First-principles data

Task: estimate the r²SCAN with HSE06 band edges result for an interstitial manganese atom in tetraboron carbide [Cm, monoclinic] (remark: a lower state may be missing; less sure for a partly filled d or f shell; the host's gap may be too narrow).
Answer: double donor level (+1/+2) above Ev 1.14 eV, double donor level (+1/+2) below Ec 2.66 eV, donor level (0/+1) above Ev 1.81 eV, donor level (0/+1) below Ec 1.98 eV, acceptor level (-1/0) above Ev 2.76 eV and acceptor level (-1/0) below Ec 1.04 eV

Task: estimate the HSE06 hybrid DFT result for Sr on In's site in wurtzite InN [P63mc] (remark: an unsure finite-size correction; this method missed its lab check).
Answer: acceptor level (-1/0) above Ev 0.35 eV and acceptor level (-1/0) below Ec 0.33 eV

Q: What does DD-r²SCAN give for a vacancy on the zirconium sublattice in zircon (ZrSiO₄) (net spin 0 μB at charge -2 and 1 μB at charge -3) (remark: one charge is never the lowest (negative U))?
A: The triple acceptor level (-3/-2) above Ev is 2.63 eV and the triple acceptor level (-3/-2) below Ec is 5.05 eV.

Q: What does HSE06 hybrid DFT give for carbon on the oxygen site paired with lanthanum on the zirconium site in monoclinic zirconium oxide [P2₁/c, monoclinic] (in its lowest form at each charge) (remark: not checked against measurements)?
A: The acceptor level (-1/0) above Ev is 3.28 eV, the pressure coefficient of ε(0/-1) − EV is -13 meV/GPa and the pressure derivative of the (0/-1) level depth below the conduction-band minimum is 9 meV/GPa.

Task: estimate the r2SCAN meta-GGA result for arsenic on the oxygen site in c-indium sesquioxide (net spin 0 μB at charge +3 and 1 μB at charge +2, in a metastable form at charge +3) (remark: it has rearranged away from the named sites; one charge is never the lowest (negative U); this method missed its lab check).
Answer: triple donor level (+2/+3) above Ev 1.22 eV and triple donor level (+2/+3) below Ec 0.45 eV

Q: What does r²SCAN+rVV10 + spin-orbit coupling give for substitutional Si on the Ga site in freestanding GaTe monolayer (remark: such values missed their lab check)?
A: The donor level (0/+1) above Ev is 1.26 eV, the donor level (0/+1) below Ec is 0.46 eV, the absolute (+1/0) transition level (vacuum level = 0) is -4.15 eV, the acceptor level (-1/0) above Ev is 1.68 eV, the acceptor level (-1/0) below Ec is 0.03 eV and the absolute (0/-1) transition level (vacuum level = 0) is -3.73 eV.

Q: What does r²SCAN with HSE06 band edges give for an interstitial silver atom in ordered Hf₀.₅Zr₀.₅O₂ [P1̄, triclinic] (an ordered alloy) (remark: a lower state may be missing; less sure for a partly filled d or f shell; the carriers may be the host's own; the host's gap may be too narrow)?
A: The double donor level (+1/+2) above Ev is 1.63 eV, the double donor level (+1/+2) below Ec is 3.75 eV, the transition level (-1/+1) above Ev is 4.57 eV and the transition level (-1/+1) below Ec is 0.81 eV.

Task: estimate the DD-r²SCAN result for oxygen on the nitrogen site in wurtzite aluminium nitride (net spin 1 μB at charge 0 and 0 μB at charge -1) (remark: one charge is never the lowest (negative U)).
Answer: acceptor level (-1/0) above Ev 5.62 eV and acceptor level (-1/0) below Ec 1.02 eV

Q: What does G0W0@r²SCAN + r²SCAN relaxation energies give for an interstitial nickel atom in hawleyite (cadmium(II) sulfide) (remark: a lower state may be missing; less sure for a partly filled d or f shell; not converged with the cell's size; not checked against measurements)?
A: The donor level (0/+1) above Ev is 2.40 eV.

Task: estimate the DD-RSH-CAM result for niobium on the dysprosium site in dysprosium(III) oxide [Ia3̄, cubic] (on the 8a site with 6 O neighbours at a mean 2.28 Å) (remark: less sure for a partly filled d or f shell; a charge may not be stable; the host's gap may be too wide).
Answer: double acceptor level (-2/-1) above Ev 6.59 eV and double acceptor level (-2/-1) below Ec 0.13 eV

Task: estimate the r2SCAN meta-GGA result for beryllium on the gallium site paired with fluorine on the oxygen site in β-gallia (in its lowest form at each charge) (remark: one charge would lose its carrier to a band; not checked against measurements).
Answer: donor level (0/+1) above Ev -0.19 eV, pressure coefficient of ε(+1/0) − EV -3 meV/GPa and pressure derivative of the (+1/0) level depth below the conduction-band minimum 48 meV/GPa

Task: estimate the G0W0@r²SCAN + r²SCAN relaxation energies result for strontium on the gallium site in ordered Ga₀.₇₅Al₀.₂₅P [P4̄3m, cubic] (an ordered alloy) (remark: not converged with the cell's size; not checked against measurements).
Answer: acceptor level (-1/0) above Ev 0.65 eV

Task: estimate the HSE06 hybrid DFT result for lead on the aluminum site in ordered Ga₀.₂₅Al₀.₇₅P [P4̄3m, cubic] (an ordered alloy) (remark: spin-orbit coupling matters here, and is left out; a lower state may be missing; a charge may not be stable; this method missed its lab check).
Answer: acceptor level (-1/0) above Ev 2.26 eV and acceptor level (-1/0) below Ec 0.04 eV

Task: estimate the DD-r²SCAN result for Ni on Zn's site in zinc-blende ZnS [F-43m] (in its lowest form at each charge) (remark: not checked against measurements).
Answer: acceptor level (-1/0) above Ev 2.79 eV, pressure coefficient of ε(0/-1) − EV -20 meV/GPa and pressure derivative of the (0/-1) level depth below the conduction-band minimum 82 meV/GPa
Experiment gives ZnS (phase not stated) a defect level above the valence band of 2.48 eV (for Ni, single acceptor (0/-)).

Q: What does DD-RSH-CAM give for niobium on the magnesium site in ordered Mg₀.₂₅Zn₀.₇₅Se [P4̄3m, cubic] (an ordered alloy) (remark: less sure for a partly filled d or f shell)?
A: The triple donor level (+2/+3) above Ev is 0.34 eV, the triple donor level (+2/+3) below Ec is 3.03 eV, the double donor level (+1/+2) above Ev is 0.82 eV, the double donor level (+1/+2) below Ec is 2.55 eV, the donor level (0/+1) above Ev is 2.76 eV and the donor level (0/+1) below Ec is 0.61 eV.

Q: What does r2SCAN meta-GGA give for sulfur on the oxygen site paired with tin on the silicon site in α-quartz silicon(IV) oxide (net spin 0 μB at charge +2 and 1 μB at charge +1, in a metastable form at charge +1) (remark: it has rearranged away from the named sites; one charge is never the lowest (negative U); this method missed its lab check)?
A: The double donor level (+1/+2) above Ev is 1.16 eV and the double donor level (+1/+2) below Ec is 5.45 eV.

Task: estimate the r²SCAN+rVV10 on r²SCAN geometries result for an interstitial Mg atom in amorphous SiOC with 9% C and no H (mean over cells' lowest sites) (remark: not checked against measurements; the glass is a bond-switching model; a charge between them is left out, as it didn't stay on the guest).
Answer: transition level (0/+2) above Ev 2.41 eV

Task: estimate the r²SCAN with HSE06 band edges result for platinum on the lanthanum site in rhombohedral perovskite lanthanum aluminum oxide (remark: spin-orbit coupling matters here, and is left out; less sure for a partly filled d or f shell; r2SCAN misplaces the host's 4f levels; the host's gap may be too narrow).
Answer: transition level (+1/+3) above Ev 0.71 eV, transition level (+1/+3) below Ec 4.61 eV, donor level (0/+1) above Ev 1.47 eV, donor level (0/+1) below Ec 3.85 eV, acceptor level (-1/0) above Ev 2.62 eV and acceptor level (-1/0) below Ec 2.70 eV

Task: estimate the HSE06 on r²SCAN geometries result for interstitial Ru in amorphous SiBCN containing 8% H (mean over cells' lowest sites) (remark: not checked against measurements; the glass is a bond-switching model; the guest binds to a flaw of the glass in some cells; charge or spin leaves the guest in some cells).
Answer: double donor level (+1/+2) above Ev 1.26 eV

Task: estimate the r²SCAN with HSE06 band edges result for beryllium on the tungsten site in tungstic oxide [P2₁/c, monoclinic] (remark: the carriers may be the host's own; a charge may not be stable; the host's gap is unsure; the carriers probably lie mostly on the host's atoms).
Answer: double donor level (+1/+2) above Ev 0.41 eV and double donor level (+1/+2) below Ec 2.70 eV

Q: What does G0W0@r²SCAN + r²SCAN relaxation energies give for niobium on the beryllium site in bromellite (beryllium monoxide) (remark: less sure for a partly filled d or f shell; a charge may not be stable; the host's gap may be too narrow; not converged with the cell's size; not checked against measurements)?
A: The double acceptor level (-2/-1) above Ev is 9.36 eV.

Task: estimate the r2SCAN meta-GGA result for nickel on the hafnium site in hafnium(IV) silicate [I4₁/amd, tetragonal] (in its lowest form at each charge) (remark: not checked against measurements).
Answer: double acceptor level (-2/-1) above Ev 1.31 eV, pressure coefficient of ε(-1/-2) − EV 30 meV/GPa and pressure derivative of the (-1/-2) level depth below the conduction-band minimum -5 meV/GPa

Q: What does DD-r²SCAN give for interstitial N in BN [F-43m] (net spin 2 μB at charge +1 and 1 μB at charge 0)?
A: The donor level (0/+1) above Ev is 2.30 eV and the donor level (0/+1) below Ec is 4.38 eV.

Q: What does HSE06 hybrid DFT give for a substitutional arsenic dopant paired with a monovacancy in α-germanium (in its lowest form at each charge) (remark: the spin is unsure)?
A: The acceptor level (-1/0) above Ev is 0.18 eV, the pressure coefficient of ε(0/-1) − EV is 3 meV/GPa and the pressure derivative of the (0/-1) level depth below the conduction-band minimum is 48 meV/GPa.